Simulation summary

We ran PBE on Ga$_{2}$S$_{3}$ [R$\bar{3}$c, rhombohedral] (using the In$_{2}$S$_{3}$ cell parameters) and found that its mean nearest-neighbour (NN) spacing is 2.633 Å and its avg. NN distance at the Ga site (6 neighbors) is 2.643 Å.
When BaGaBO$_{3}$H$_{2}$ [P6$_{3}$/m, hexagonal] (using the BaGaBO$_{3}$F$_{2}$ cell parameters) is calculated with PBEsol, the mean nearest-neighbour (NN) spacing is 1.700 Å and the mean radius of the first coordination shell around the hydrogen site is 1.739 Å.
We ran PBEsol on a nanosheet of Mn$_{2}$SeTe (remark: not the ground state) and found that its mean nearest-neighbour (NN) spacing is 2.399 Å, its z$_{max}$ − z$_{min}$ of the atomic positions is 3.584 Å, its a is 3.790 Å and its avg. NN distance at the Mn site (7 neighbors) is 2.522 Å.
We ran PBE on Ba$_{2}$ScTaO$_{6}$ [P4/mmm, tetragonal] (+1.5% biaxial (110) strain at constant perpendicular cell length) and found that its mean nearest-neighbour (NN) spacing is 2.207 Å, its minimum first-shell distance around O is 1.974 Å and its distance from O to its farthest first-shell neighbor is 2.085 Å.
We ran PBEsol on inverse spinel MgGa2O4 [Imma] (+2.25% uniaxial strain along [001], other dimensions held) and found that its mean nearest-neighbour (NN) spacing is 1.927 Å, its minimum first-shell distance around Mg is 2.046 Å and its distance from Mg to its farthest first-shell neighbor is 2.099 Å.
When HScO$_{2}$ [Pnma, orthorhombic] (using the HFeO$_{2}$ cell parameters) is calculated with PBE, the mean nearest-neighbour (NN) spacing is 1.391 Å and the avg. NN distance at the Sc site (6 neighbors) is 2.069 Å.
When a nanosheet of PtTe$_{2}$ is calculated with PBE, the mean nearest-neighbour (NN) spacing is 2.705 Å, the z$_{max}$ − z$_{min}$ of the atomic positions is 2.780 Å, the a is 4.020 Å and the avg. NN distance at the Te site (3 neighbors) is 2.705 Å.
When KLiBr$_{3}$ [R3c, rhombohedral] (using the KAgBr$_{3}$ cell parameters) is calculated with PBE, the mean nearest-neighbour (NN) spacing is 2.893 Å and the avg. NN distance at the Li site (6 neighbors) is 2.693 Å.